Computed values

| formula | space group | method | volume-normalized absorption cross section of a small nanosphere in water (400–700 nm) [μm²/μm³] | volume-normalized absorption cross section of a small nanosphere in water (700–1350 nm) [μm²/μm³] |
|---|---|---|---|---|
| tetragonal Mg-Ta-Ir compound MgTa2Ir3 | #123 | DFT-r2SCAN | 11 | 6.1 |
| orthorhombic La3TeO7 | #63 | DFT-r2SCAN | 1.4 | 2.1 |
| tetragonal calcium iridium indium boride Ca2Ir5InB2 | #127 | DFT-r2SCAN | 15 | 7.7 |
| tetragonal Sc-Mg-Ir compound ScMgIr | #107 | DFT-r2SCAN | 16 | 5.2 |
| monoclinic strontium platinum boride Sr2Pt5B4 | #12 | DFT-r2SCAN | 18 | 6.8 |
| tetragonal Sr-Ag-Zn compound SrAg6Zn2 | #123 | DFT-r2SCAN | 29 | 2.1 |
| tetragonal Nb-Au-Al compound Nb2AuAl | #123 | DFT-r2SCAN | 15 | 4.6 |
| Ti2AlB6 | P6/mmm | DFT-r2SCAN | 14 | 4.8 |
| SrMgAgSi2 | I-4m2 | DFT-r2SCAN | 14 | 9.7 |
| tetragonal scandium nickel platinum carbide Sc2NiPtC | #123 | DFT-r2SCAN | 21 | 6.6 |
| tetragonal Hf-Pt-Al compound HfPtAl5 | #123 | DFT-r2SCAN | 15 | 5.2 |
| tetragonal Rh-Pd-Pt compound Rh6PdPt | #123 | DFT-r2SCAN | 6.8 | 1.4 |
| orthorhombic Y-Cu-Sn compound Y3Cu4Sn4 | #71 | DFT-r2SCAN | 12 | 4.9 |
| Zn2In2Ga15 | R-3m | DFT-r2SCAN | 4.8 | 1.3 |
| W3Rh5 | Cmmm | DFT-r2SCAN | 8.0 | 2.5 |
| tetragonal rhodium iridium indium boride Rh2IrInB | #123 | DFT-r2SCAN | 14 | 2.9 |
| hexagonal gold indium gallium germanide AuIn3Ga3Ge2 | #189 | DFT-r2SCAN | 5.9 | 1.7 |
| tetragonal Ru-Ti-Sn compound Ru2TiSn | #123 | DFT-r2SCAN | 6.9 | 2.8 |
| cubic iron nickel gallium nitride Fe6NiGaN2 | #225 | DFT-r2SCAN | 14 | 6.7 |
| tetragonal La-Pd-Au-Al compound La2Pd3AuAl4 | #115 | DFT-r2SCAN | 32 | 5.2 |
| cubic Mn-Zr-Al compound Mn2ZrAl | #225 | DFT-r2SCAN | 20 | 5.7 |
| hexagonal praseodymium platinum antimonide PrPtSb | #186 | DFT-r2SCAN | 16 | 3.8 |
| tetragonal yttrium gold oxide Y2AuO4 | #139 | DFT-r2SCAN | 4.4 | 32 |
| tetragonal Ce2SbO2 | #139 | DFT-r2SCAN | 18 | 9.0 |
| orthorhombic palladium platinum antimonide PdPtSb | #62 | DFT-r2SCAN | 18 | 5.5 |
| monoclinic Ba-Mg-Pt-In compound Ba2MgPt2In3 | #8 | DFT-r2SCAN | 19 | 6.8 |
| rhombohedral yttrium magnesium scandium selenide YMgSc4Se8 | #160 | r2SCAN+rVV10 | 2.2 | 1.7 |
| tetragonal W-Pt-Zn compound WPt12Zn3 | #123 | DFT-r2SCAN | 11 | 2.9 |
| tetragonal Sr-Rh-Pt-Sn compound Sr2Rh3PtSn4 | #115 | DFT-r2SCAN | 31 | 5.9 |
| tetragonal Zr-Nb-W compound ZrNbW6 | #123 | DFT-r2SCAN | 12 | 4.4 |
| orthorhombic Fe-Co-Al compound Fe2Co3Al | #65 | DFT-r2SCAN | 13 | 5.8 |
| hexagonal Cu-Al compound Cu3Al | #194 | DFT-r2SCAN | 28 | 1.3 |